Calculated properties

## NpIr2Si2 (P4/nmm)
r2SCAN results
average Bader charge of Np: 1.63 e
average Bader charge of Ir: -1.83 e
average Bader charge of Si: 1.02 e